DFT results

[DSH] Ga₇InP₅As₃ (space group Pm, No. 6), neutral As_{P} center (site 3 of 5), 32-site supercell: calculated widest gap near the Fermi level = 1.917 eV, calculated gap between filled and empty levels = 1.917 eV
[r2SCAN meta-GGA] Fe2PtPd (space group P4/mmm), (110) surface, 9.5 Å film: calculated band gap = 0.00 eV
[HSE06 hybrid DFT] Ti4Zr2C5 (space group R-3m), neutral Ti interstitial, 33-atom cell, from the pure elements (remark: doubtful: it includes the strain energy of another functional's geometry): defect formation energy = 1.76 eV
[r²SCAN+D3(BJ)] InSbSe (space group Pm, No. 6): hole mass (harmonic mean over directions) = 0.853 m_e